r²SCAN run on HfZrO4 in Pc, Sr on Hf's site next to Y on Hf's site, polar orthorhombic phase, Hf and Zr in alternate (001) planes, charge -1 finished: Bader charge of O (mean over 2 atoms 3.0 Å from the defect's centre) = -1.33 e, Bader charge of Zr (one atom 3.1 Å from the defect's centre) = 2.64 e, Bader charge of O (one atom 3.4 Å from the defect's centre) = -1.36 e, Bader charge of O (one atom 3.5 Å from the defect's centre) = -1.32 e, Bader charge of O (one atom 3.8 Å from the defect's centre) = -1.34 e, Bader charge of O (one atom 3.9 Å from the defect's centre) = -1.36 e